*CCN → *C2 + *N on the Ni/Si-terminated NiSi(111) facet; rev-vdW-DF2 (remark: this method missed its lab check); ETS − EIS, with the adsorbed reactant as initial state: 1.67 eV
gas-phase ligand exchange between SiHCl3 and Si2H6 to form SiH2Cl2 and SiH3SiH2Cl; PBE0-D3(BJ)//ωB97X-D3(BJ) (remark: not checked against measurements); ΔH‡(298 K) relative to separated reactants on the singlet surface: 164.5 kJ/mol
electron-induced dipolar dissociation of gaseous CHFBr2 into F⁻ and CHBr2⁺; CCSD(T)//ωB97X-D3(BJ) (remark: not checked against measurements); reaction threshold energy from thermochemistry at 0 K: 9.30 eV
amorphous In-Ga-Zn oxide (In:Ga:Zn = 1:1:4), O atom (bonded to 1 In and 3 Zn at 1.95 to 2.12 Å), defect-free, quenched sample 4; HSE06 on r2SCAN geometries (remark: such values missed their lab check; a learned potential made the glass); ¹⁷O C_Q: 1.32 MHz
amorphous WO3 with 4.1 OH/nm² (model of the native oxide on W), reaction Ru(dmbd)(CO)3 → C9H9O3Ru* + H* (by C-H scission; Ru(dmbd)(CO)3 = tricarbonyl(2,3-dimethylbutadiene)ruthenium), at a gas pressure of 10 Pa, in a 1.46 nm² simulation cell; transition-state theory on optB88-vdW//r2SCAN+rVV10 (remark: r2SCAN+rVV10 missed its lab check on sticking probabilities; one patch of a glass that a learned potential made; the product can fall back, so it assumes a further step that takes 1 s; with estimated vibrations); log10 of the net rate per site in s⁻¹ at 150 °C, ignoring competing reactions: -24.0; log10 of the net rate per site in s⁻¹ at 250 °C, ignoring competing reactions: -22.3; log10 of the net rate per site in s⁻¹ at 350 °C, ignoring competing reactions: -21.2; log10 of the net rate per site in s⁻¹ at 450 °C, ignoring competing reactions: -20.3
Si(100)-2×1 surface saturated with H–Si–Si–OH dimers, all oriented the same way within a row, Al atom (bonded to 3 Cl, and to O of the surface) of intact adsorbed AlCl3, surface coverage 0.85 nm⁻²; r2SCAN ΔSCF on r2SCAN+rVV10 geometries (remark: not checked against measurements); ΔEB(Al 2p3/2) relative to Al bound to 3 Cl in AlCl3(g): -2.96 eV; initial-state Al 2p3/2 chemical shift referenced to Al bonded to 3 Cl atoms in the free AlCl3 molecule: -1.52 eV; final-state contribution to the Al 2p3/2 core-level shift relative to Al bonded to 3 Cl in gas-phase AlCl3: -1.44 eV
model SiOCH: methylated a-SiO2, 2.8 Si-CH3 nm⁻², 1.4 OH nm⁻², reaction O-H* + SiH3(NiPr2) → O-SiH3* + HNiPr2 (SiH3(NiPr2) = (diisopropylamino)silane), supercell area of 1.45 nm²; HSE06-D3(BJ)//r2SCAN+rVV10 (remark: r2SCAN+rVV10 missed its lab check on barriers; one patch of a glass that a learned potential made; the slab may have a lower form); reaction barrier from the adsorbed state: 0.33 eV; ΔETS (vs. separated reactants): -0.48 eV
added Cu atom in a-Ge2As3Se5, q = +1, ensemble mean over amorphous models, lowest-energy site in each; r²SCAN (remark: this method missed its lab check; a learned potential made the glass; the guest binds to a flaw of the glass in some cells); d_min(Cu–X), X = any neighbouring atom: 2.35 Å
surface reaction C6H6(ads) → cyclo[CCHCHCHCHCH](ads) + H(ads) on Ir(111); RPBE//rev-vdW-DF2; ETS − EIS, with the adsorbed reactant as initial state: 1.26 eV; ETS relative to the gas-phase reactant: 0.76 eV
bare (0001)-oriented ruthenium surface, N atom (in C2H6N; bonded to 2 C, and to Ru of the surface) of reacted W(NtBu)2(NMe2)2 (split into C10H24N3W (on Ru) and C2H6N (on Ru)), surface coverage 0.63 nm⁻²; r2SCAN ΔSCF on r2SCAN+rVV10 geometries (remark: not checked against measurements; other products may be lower); core-level N 1s binding-energy shift (relative to N bonded to 2 C and W in gaseous W(NtBu)2(NMe2)2, after adding the adsorbate-free surface's work function): -0.86 eV; initial-state part of the N 1s shift (relative to N bonded to 2 C and W in gaseous W(NtBu)2(NMe2)2, after adding the adsorbate-free surface's work function): 1.50 eV; final-state (screening) part of the N 1s shift (relative to N bonded to 2 C and W in gaseous W(NtBu)2(NMe2)2, after adding the adsorbate-free surface's work function): -2.36 eV
aqueous Si–N bond cleavage in Si(NH2)3-N(SiH3)2 (Si3N4 cluster model) by H2O with the assistance of NH3, extra explicit waters: 3, etchant: 1 M, mechanism: associative; LC-ωPBE-D3(BJ)/SMD//B3LYP-D4 (remark: this method missed its lab check; in ωB97M-V/SMD it lies below a neighboring minimum, so is no barrier from that side); TS3 Gibbs energy vs. free reactants (2 H transfers, 25 °C): 32.5 kJ/mol
Al2O3 film on the GaN(0001) substrate, O vacancy (charge +2; 0.8 Å into the amorphous Al2O3 from the interface at the Ga face (0001) of GaN; nearest its centre are O at 1.5 Å, Al at 1.8 Å and O at 1.9 Å) in a stack; PBEsol on HSE06 geometries (remark: atoms' shifts narrowly missed their lab check; one small model of the interface; the glass has partly ordered; includes a wider rearrangement of the stack); initial-state shift in the 2p binding energy of one aluminum atom caused by the defect centered 3.3 Å away: 0.24 eV; initial-state shift in the 1s binding energy of one nitrogen atom caused by the defect centered 3.3 Å away: 0.75 eV; initial-state shift in the 2p binding energy of one aluminum atom caused by the defect centered 3.4 Å away: 0.89 eV; defect-induced chemical shift of the gallium 2p binding energy (initial state, one atom, lower-valued of 2 environments at 3.5 Å from the defect centre): 0.73 eV; defect-induced Ga 2p core-level binding energy shift (initial-state approximation, single atom at 3.5 Å from the defect centre, higher-valued of 2 groups there): 0.84 eV
amorphous InGaZnO4 with a low mass density of 4.75 g cm⁻³, O atom (neighbours Ga at 1.81 Å (which has 4 O), In at 2.04 Å (4 O), Zn at 2.40 Å (5 O); 3.43 Å from the defect) at an O vacancy (charge 0; the missing O was bonded to 1 In and 2 Zn; nearest metals In at 2.0 Å, Zn at 2.2 Å, Zn at 2.6 Å, Ga at 3.1 Å and Ga at 3.3 Å), broadened by 1 eV, energy scale aligned to the experimental peak of ZnO; LAK with a full core hole on r2SCAN geometries (remark: such values missed their lab check; a learned potential made the glass; includes a lasting rearrangement of the glass); O K-edge absorption threshold (taken at a cross-section of 0.25 Mb): 530.70 eV; centre of gravity of the oxygen K-edge X-ray absorption spectrum over 528–548 eV: 538.01 eV; photon energy hν of the single maximum in the O K-edge photoabsorption cross-section: 534.9 eV
monoclinic gallium oxide, point defect C_i, lowest-energy configuration for each charge state; HSE (remark: not checked against measurements); ΔE^f (q = +4, EF = Ev, hydrostatic, ΔV/V0 = -1.5%): 253 meV; ΔE^f (q = +4, EF = Ev, hydrostatic, ΔV/V0 = +1.5%): -261 meV; change in defect formation energy at -2% biaxial strain in the (001) plane for charge state +4, with the Fermi level at the VBM: 253 meV; change in defect formation energy at +2% biaxial strain in the (001) plane for charge state +4, with the Fermi level at the VBM: 116 meV; strain-induced shift in formation energy for charge state q = +4 with EF at the valence band maximum, uniaxial stress along [100], ε = -1%: -67 meV; strain-induced shift in formation energy for charge state q = +4 with EF at the valence band maximum, uniaxial stress along [100], ε = +1%: 71 meV
amorphous Si2N2O, reaction Si-O + HBr → Si-Br + H-O of one molecule with one Si-O bond, at one 1.63 Å bond picked for a low transition state and for a low product, with the attacked Si bonded to 3 O and 1 N, and the leaving O to 2 Si at an angle of 120° to the bond; r2SCAN+rVV10 (remark: not checked against measurements; a learned potential made the glass); pre-reaction complex (PRC) formation energy from the free gas molecule and the empty glass host: 0.25 eV
zinc- and oxygen-doped cubic rocksalt AlN (2.08% of cation sites and 2.08% of anion sites, respectively), unstressed, disorder represented by a single Al47ZnN47O quasirandom cell; GGA-PBEsol (remark: the same calculation in HSE06 missed its lab check); calculated band gap Eg (counting any defect levels): 4.40 eV
gas-phase dissociative electron attachment e⁻ + MoCl5(SMe2) → MoCl5⁻ + Me2S; PBE0-D3(BJ)//ωB97X-D3(BJ) (remark: not checked against measurements); reaction threshold energy from thermochemistry at 0 K: -3.19 eV
SiH2⁻ + O dissociation channel of electron attachment to an isolated Si(O)H2 molecule; CCSD(T)//ωB97X-D3(BJ) (remark: not checked against measurements); reaction threshold energy from thermochemistry at 0 K: 5.17 eV
3C-SiC [F-43m], Y on Si's site, charge -1, no free-carrier scattering; r2SCAN + T-matrix and Boltzmann transport (remark: this method missed its lab check on dopants that give free carriers; the defect's scattering is probably a little low; may not be converged in the phonon mesh; rough, as it's largely extrapolated to long waves); lattice part of the thermal conductivity at 300 K with 1 × 10²¹ defects per cm³: 70.1 W/(m·K)
clean GaN (10-10), neutral O atom on N's site, surface supercell of 1.32 nm²; RPBE//r2SCAN+rVV10 (remark: r2SCAN+rVV10 missed its lab check; the dopant has lost some of that site's bonds; the reference has a trapped carrier, so it depends on that one's depth); E_seg(6→3), negative = favourable: -0.61 eV
Si-terminated fluorite CoSi2(111) / MnP-type NiSi(010) junction, lower crystal first, 9:4 ratio of surface cells, max. strain 2.3%, 14° between close-packed directions of adjacent crystals; r²SCAN (remark: an idealized interface); interlayer spacing (between the lower CoSi2 and the upper NiSi): 1.84 Å; shortest Si-Si distance (between the lower CoSi2 and the upper NiSi): 2.32 Å; minimum interatomic distance d_min(Si–Ni) from the lower CoSi2 slab to the upper NiSi slab: 2.21 Å; minimum interatomic distance d_min(Co–Si) from the lower CoSi2 slab to the upper NiSi slab: 2.41 Å; minimum interatomic distance d_min(Co–Ni) from the lower CoSi2 slab to the upper NiSi slab: 2.49 Å
reaction Sn(OAc)(g) → Sn(g) + OAc(g); B2GP-PLYP-D3(BJ)//ωB97X-D3(BJ) (remark: not checked against measurements; an atom's spin-orbit lowering may be too small); bond dissociation energy (BDE) at 0 K: 4.05 eV
amorphous indium gallium zinc oxide with an atomic ratio of In:Ga:Zn = 1:4:1, O atom (of a hydroxyl; neighbours Ga at 2.01 Å (which has 5 O), Ga at 2.11 Å (6 O), In at 2.25 Å (5 O); H at 0.991 Å; 0.99 Å from the defect) at an O vacancy holding two H (charge +2; as one H on metal and a hydroxyl; the missing O was bonded to 3 Ga; nearest metals Ga at 1.8 Å, Ga at 2.4 Å, Ga at 2.8 Å, Ga at 2.9 Å and Ga at 3.1 Å); HSE06 ΔSCF on r2SCAN geometries (remark: a learned potential made the glass; without the cell's charged background, about 0.2 eV higher per unit of positive charge); oxygen 1s core-level binding energy minus its mean value in the film without defects: 1.37 eV
gallium nitride (GaN), point defect Mn_Ga, μ_tot(q = 0) = 4 μB, μ_tot(q = -1) = 5 μB; HISS; configuration-coordinate difference ΔQ between the q = 0 and q = -1 equilibrium geometries: 1.24 amu^½ Å; largest atomic displacement between the 0 and -1 charge states: 0.17 Å